Computed values

At the DFT (PBEsol) level, SnPbC2Si12 in R3m (remark: doubtful: it includes the strain energy of another functional's geometry) shows an energy relative to the composition-weighted average of SnCSi6 and PbCSi6 in their R3m forms of 0.232 meV atom⁻¹.